GeSi2C2Sn (space group P3m1), phosphorus incorporated on the silicon sublattice (P_Si) (next to 4 C), 1 in 8
functional: GGA-PBEsol
energy of substitution: 1.52 eV

ordered In0.5Al0.5Sb (space group R3m), germanium incorporated on the aluminum sublattice (Ge_Al), 1 in 7
functional: GGA-PBEsol
remark: doubtful
energy of substitution: 0.87 eV

YSeH (space group P-6m2), calcium incorporated on the yttrium sublattice (Ca_Y), under +0.5% of biaxial strain in the (0001) plane (on the ordered crystal's own axes), 1 in 8
functional: GGA-PBE
remark: doubtful
energy of substitution: 2.22 eV

Si2CGe (space group P6_3mc), boron incorporated on the carbon sublattice (B_C), 1 in 8
functional: revTPSS
remark: doubtful: it includes the strain energy of another functional's geometry
energy of substitution: -1.16 eV

Ge2SiN4 (space group P21/m), O substituting for N (site 3 of 4), 1 in 16
functional: PBE+D3(BJ)
remark: doubtful: it includes the strain energy of another functional's geometry
energy of substitution: -0.32 eV

Ni2B (space group I4/mcm), C substituting for B, 1 in 8
functional: GGA-PBEsol
energy of substitution: 2.19 eV

delafossite CuInO2 (space group R-3m), germanium incorporated on the indium sublattice (Ge_In), 1 in 7
functional: GGA-PBEsol
remark: doubtful: it includes the strain energy of another functional's geometry
energy of substitution: 0.51 eV

Cd3HgS2Se2 (space group Pmm2), antimony incorporated on the sulfur sublattice (Sb_S) (next to 2 Cd and 2 Hg), 1 in 8
functional: PET-OMAD-S (machine-learned potential)
energy of substitution: 1.75 eV